First-principles data

Q: What does HSE06 give for a NbRuNiAl(100) slab (No. 119) (film thickness 6.0 Å) (remark: doubtful: it includes the strain energy of another functional's geometry)?
A: The surface formation energy is 2.57 J m-2.

Q: What does HSEsol give for a LaSnO(100) slab (No. 129) (film thickness 6.1 Å) (remark: doubtful: it includes the strain energy of another functional's geometry)?
A: The surface formation energy is 0.69 J m-2.

Task: estimate the PET-OMat-S (machine-learned potential) result for an Ag$_{2}$GeSTe$_{2}$(100) slab (No. 36) (film thickness 13.0 Å).
Answer: surface formation energy 0.07 J m-2

Task: estimate the HSE06 result for a MgSc$_{6}$Ir$_{5}$(001) slab (No. 71) (film thickness 6.9 Å) (remark: doubtful: it includes the strain energy of another functional's geometry).
Answer: surface formation energy 1.96 J m-2